Calculated properties

[HSE06 ΔSCF on r2SCAN+rVV10 geometries] (0001) face of beta-Si₃N₄ with surface densities of 6.0 nm⁻² F and 6.0 nm⁻² NH, C atom (in C2H6N; bonded to 3 H and N; one of 2 alike) of reacted Zr(NMe2)4 (split into C6H18FN3Zr (with F from the slab, with no bond to the surface) and C2H6N (on Si)), at a coverage of 0.67/nm² (remark: not checked against measurements; other products may be lower): core-level C 1s binding-energy shift (relative to C bonded to 3 H and N in gaseous Zr(NMe2)4, a mean over 8 such atoms) = -0.07 eV
[PBEsol ΔSCF on r2SCAN+rVV10 geometries] a-InGaZnO₄ (6.9 OH/nm²), C atom (bonded to 2 H, C and In) of intact adsorbed (3-dimethylaminopropyl)dimethylindium, at a coverage of 0.86/nm² (remark: not checked against measurements; one small patch, and a learned potential made the glass; the surface is metastable, as it has a lower form; partly dissociated, with a bond stretched by over 18%; a bond of the surface opens): core-level C 1s binding-energy shift (relative to C bonded to 2 H, C and In in gaseous InMe2(dmp)) = -0.58 eV
[HSE06 ΔSCF on r2SCAN+rVV10 geometries] a-SiO₂ (4.1 OH/nm²), C atom (in C4H11OSi; bonded to 3 H and Si; one of 2 alike) of the adsorbed product of the step O-H* + SiMe3(OEt) → O-SiMe2(OEt)* + CH4, at a coverage of 0.69/nm² (remark: not checked against measurements; one small patch, and a learned potential made the glass; the surface is metastable, as it has a lower form; the product may have lower forms): core-level C 1s binding-energy shift (relative to C bonded to 3 H and Si in gaseous SiMe3(OEt)) = 0.08 eV
[r2SCAN ΔSCF on r2SCAN+rVV10 geometries] clean Ru(0001), C atom (bonded to 3 H and N; one of 3 alike) of intact adsorbed AlH3(NMe3), at a coverage of 0.99/nm² (remark: not checked against measurements; the hole is probably overscreened in this small cell; a charge-transfer final state, so the main line may lie higher): core-level C 1s binding-energy shift (relative to C bonded to 3 H and N in gaseous AlH3(NMe3), after adding the adsorbate-free surface's work function) = 0.50 eV, final-state (screening) part of the C 1s shift (relative to C bonded to 3 H and N in gaseous AlH3(NMe3), after adding the adsorbate-free surface's work function) = -1.53 eV
[PBEsol ΔSCF on r2SCAN+rVV10 geometries] hydrogen-passivated Ge(100)-2×1 surface with a single H on every dimer atom, C atom (in C2H5Zn; bonded to 2 H, C and Zn) of the adsorbed product of the step Ge-H* + ZnEt2 → Ge-ZnEt* + C2H6, at a coverage of 0.78/nm² (remark: not checked against measurements; the product may have lower forms): core-level C 1s binding-energy shift (relative to C bonded to 2 H, C and Zn in gaseous ZnEt2) = -1.09 eV
[RPBE ΔSCF on r2SCAN+rVV10 geometries] Ir(111) with one fcc-bound O atom per four top-layer Ir atoms (2×2 periodicity), C atom (bonded to 3 H and N) of intact adsorbed HNEtMe, at a coverage of 0.98/nm² (remark: not checked against measurements): core-level C 1s binding-energy shift (relative to C bonded to 3 H and N in gaseous HNEtMe, after adding the adsorbate-free surface's work function) = -0.54 eV
[r2SCAN ΔSCF] monoclinic HfO₂ (No. 14), (Ti_Hf + C_O) complex, charge +2, on the O site with 3 Hf at 2.04 to 2.14 Å, atom: C with 2 O at 1.48 to 1.50 Å, 1 Ti at 1.98 Å and 2 Hf at 2.40 to 2.76 Å, part of the defect (remark: such values missed their lab check): core-level C 1s binding-energy shift (relative to interstitial C at charge +4) = -6.18 eV, initial-state part of the C 1s shift (relative to interstitial C at charge +4) = -5.18 eV, final-state (screening) part of the C 1s shift (relative to interstitial C at charge +4) = -1.00 eV
[r2SCAN ΔSCF on r2SCAN+rVV10 geometries] F-terminated amorphous Al₂O₃ (7.2 F nm⁻²), C atom (bonded to H and 2 C; one of 3 alike) of intact adsorbed pyridine, at a coverage of 0.90/nm² (remark: not checked against measurements; one small patch, and a learned potential made the glass; the surface is metastable, as it has a lower form): core-level C 1s binding-energy shift (relative to C bonded to H and 2 C in gaseous pyridine, a mean over 3 such atoms) = 1.24 eV, initial-state part of the C 1s shift (relative to C bonded to H and 2 C in gaseous pyridine, a mean over 3 such atoms) = 1.98 eV, final-state (screening) part of the C 1s shift (relative to C bonded to H and 2 C in gaseous pyridine, a mean over 3 such atoms) = -0.74 eV
[PBEsol ΔSCF on r2SCAN+rVV10 geometries] bare (1̄11) surface of monoclinic ZrO₂, C atom (in C2H6ClSi; bonded to 3 H and Si; one of 2 alike) of reacted SiMe2Cl2 (split into C2H6ClSi (on O and Zr) and Cl (on Zr)), at a coverage of 0.75/nm² (remark: not checked against measurements; other products may be lower): core-level C 1s binding-energy shift (relative to C bonded to 3 H and Si in gaseous SiMe2Cl2) = -0.94 eV
[PBEsol ΔSCF on r2SCAN+rVV10 geometries] bare Cu(111), C atom (bonded to 3 C and As) of intact adsorbed AsH2(tBu), coverage 1.14 per nm² (remark: not checked against measurements; the hole is probably overscreened in this small cell): core-level C 1s binding-energy shift (relative to C bonded to 3 C and As in gaseous AsH2(tBu), after adding the adsorbate-free surface's work function) = -0.66 eV
[HSE06 ΔSCF on r2SCAN+rVV10 geometries] F-covered AlN(0001) (3 F per 4 topmost Al), C atom (bonded to 3 H and N; C-N 1.49 Å) of intact adsorbed HNMe2, at a coverage of 1.00/nm² (remark: not checked against measurements; the slab has an unscreened polarization field; a bond of the surface opens): core-level C 1s binding-energy shift (relative to C bonded to 3 H and N in gaseous HNMe2) = 0.35 eV
[PBEsol ΔSCF on r2SCAN geometries] 4H-SiC (No. 186), (Ti_Si + N_C) complex, 4H polytype, charge +1, on the C site with 4 Si at 1.88 to 1.90 Å and the Si site with 4 C at 1.88 to 1.89 Å, atom: C with 3 Si at 1.87 to 1.88 Å and 1 Ti at 1.98 Å, 2.0 Å from the defect (remark: such values missed their lab check): core-level C 1s binding-energy shift (relative to the same site in the perfect crystal) = 0.03 eV, core-level C 1s binding-energy shift (relative to the mean over C's sites in the perfect crystal) = 0.01 eV